Simulation summary

Within r2SCAN+rVV10, Tl3GaF6 [C2/m] is found to have a ρ_calc of 7.71 g/cm3, an energy relative to competing phases of -26 meV/atom and a cohesive energy of the solid of 3.92 eV/atom.
HgF2 [Fm-3m] was studied in DFT-PBE, where its ρ_calc equals 8.81 g/cm3 and its cohesive energy of the solid equals 2.22 eV/atom. As measured, HgF2 (Fm-3m) has a cohesive energy of 2.25 eV per atom (heats of formation).
ThHgPo3 [Cmcm] was studied in r2SCAN+rVV10, where its ρ_calc equals 10.12 g/cm3, its energy relative to competing phases equals 43 meV/atom, its cohesive energy of the solid equals 3.53 eV/atom and its density of states at the Fermi energy equals 0.05 per eV per atom.
Within r2SCAN+D3, KAgLa2S4 [Cmcm] is found to have a ρ_calc of 4.33 g/cm3.
Fe2CoNi [Fm-3m] was studied in DFT-PBE, where its ρ_calc equals 8.23 g/cm3, its energy relative to competing phases equals 97 meV/atom, its cohesive energy of the solid equals 4.88 eV/atom and its density of states at the Fermi energy equals 1.67 per eV per atom.
BaCr2F7 [Cc] was studied in DFT-r2SCAN, where its ρ_calc equals 4.56 g/cm3 and its cohesive energy of the solid equals 4.86 eV/atom.
Within r2SCAN+rVV10, PbBi2O4 [I4/mmm] is found to have a ρ_calc of 9.19 g/cm3 and a cohesive energy of the solid of 3.94 eV/atom.
MnPd2F6 [P312] was studied in r2SCAN+U, where its ρ_calc equals 5.26 g/cm3 and its energy relative to competing phases equals 40 meV/atom.
Within DFT-r2SCAN, BaP2N4 [Ima2] is found to have a ρ_calc of 4.55 g/cm3, an energy relative to competing phases of -173 meV/atom and a cohesive energy of the solid of 5.04 eV/atom.
LiCu3 [P4/mmm] was studied in DFT-PBEsol, where its ρ_calc equals 6.94 g/cm3 and its density of states at the Fermi energy equals 0.31 per eV per atom.
Within DFT-r2SCAN, α-AgAlO2 is found to have a ρ_calc of 6.29 g/cm3, an energy relative to competing phases of -59 meV/atom and a cohesive energy of the solid of 5.22 eV/atom.
SrAl2O(BO3)2 [R32] was studied in r2SCAN+rVV10, where its ρ_calc equals 2.75 g/cm3, its energy relative to competing phases equals 60 meV/atom and its cohesive energy of the solid equals 6.58 eV/atom.
Cs2InCrCl6 [Fm-3m] was studied in r2SCAN+U+rVV10, where its ρ_calc equals 3.68 g/cm3 and its energy relative to competing phases equals 28 meV/atom.
Within DFT-r2SCAN, TlAg(NO2)2 [P1] is found to have a ρ_calc of 4.93 g/cm3 and a cohesive energy of the solid of 3.51 eV/atom.
Within DFT-PBE, Ta2WTe [P4/nmm] is found to have a ρ_calc of 13.51 g/cm3, a cohesive energy of the solid of 6.89 eV/atom and a density of states at the Fermi energy of 0.74 per eV per atom.
CsTlHfF6 [P-3m1] was studied in DFT-r2SCAN, where its ρ_calc equals 6.32 g/cm3 and its cohesive energy of the solid equals 5.03 eV/atom.